crystal & symmetry & theory & result \\
\hline
NaBa4Y2B8O18IBr2 & No. 102 & r²SCAN, of the electrons alone, at long wavelengths & birefringence 0.009; refractive index 1.752 \\
intermetallic DyZnGa & No. 187 & r2SCAN & modulus of elasticity in shear 65 GPa; modulus of elasticity 155 GPa \\